Calculated properties

[BLYP] rock-salt scandium monocarbide(001) surface (space group Fm3̄m), 4.6 Å thick: electronic DOS in a window of about ±0.2 eV centered on the Fermi energy = 1.247 states/eV per atom
[PBE] CoNiGe2 (space group Pmn21), (010) surface, 21.3 Å film: electronic DOS in a window of about ±0.2 eV centered on the Fermi energy = 0.618 states/eV per atom
[PBE] ordered Hf₀.₅Ti₀.₅N(100) surface (space group P4/nmm), 6.3 Å thick: electronic DOS in a window of about ±0.2 eV centered on the Fermi energy = 0.554 states/eV per atom
[PBE] lanthanum monotelluride, (001) slab, ≈10-Å-thick layer: electronic DOS in a window of about ±0.2 eV centered on the Fermi energy = 0.558 states/eV per atom
[PBE] MnP-type zirconium monotelluride(001) surface, 14.0 Å thick: electronic DOS in a window of about ±0.2 eV centered on the Fermi energy = 0.826 states/eV per atom
[revPBE] IrCuAl₃(112̄0) surface (space group P3m1), 6.3 Å thick: electronic DOS in a window of about ±0.2 eV centered on the Fermi energy = 0.452 states/eV per atom
[PBEsol] TaWMo, (010) slab, approximately 14 Å thick, indexed in the ordered unit cell, with Ti on the outermost Mo sites: electronic DOS in a window of about ±0.2 eV centered on the Fermi energy = 1.115 states/eV per atom
[LDA] NbSnS₂Se₂ (space group Cm), atomically thin sheet, 2-layer: electronic DOS in a window of about ±0.2 eV centered on the Fermi energy = 0.429 states/eV per atom
[vdW-DF2] Mo₂Fe(001) surface (space group Fmmm), 19.3 Å thick: electronic DOS in a window of about ±0.2 eV centered on the Fermi energy = 0.859 states/eV per atom, spin polarization near E_F = 2.47 %, maximum local spin moment = 2.285 μ_B
[LDA] AuAg₃(0001) surface (space group P6₃/mmc), 9.4 Å thick (remark: doubtful): electronic DOS in a window of about ±0.2 eV centered on the Fermi energy = 0.220 states/eV per atom
[BLYP] Ta (space group Im-3m): electronic DOS in a window of about ±0.2 eV centered on the Fermi energy = 1.458 states/eV per atom, ⟨v_F⟩ = 5.616 10⁵ m/s
[PBE] NbVP₂(010) surface (space group Imm2), 4.9 Å thick: electronic DOS in a window of about ±0.2 eV centered on the Fermi energy = 0.963 states/eV per atom
[PBE] NbSiAs, (100) slab, about 10 Å thick, with germanium in place of the outermost arsenic: electronic DOS in a window of about ±0.2 eV centered on the Fermi energy = 0.549 states/eV per atom
[PBEsol] FeB (space group Pnma), (001) surface, 4.0 Å film: electronic DOS in a window of about ±0.2 eV centered on the Fermi energy = 0.414 states/eV per atom, spin polarization near E_F = -34.72 %, maximum local spin moment = 2.299 μ_B
[PBE] TaNb2CN2 (space group Imm2), (010) surface, 6.6 Å film: electronic DOS in a window of about ±0.2 eV centered on the Fermi energy = 0.555 states/eV per atom
[PBEsol] Si₃CGe₂ (space group I4̄m2) (remark: doubtful): electronic DOS in a window of about ±0.2 eV centered on the Fermi energy = 0.084 states/eV per atom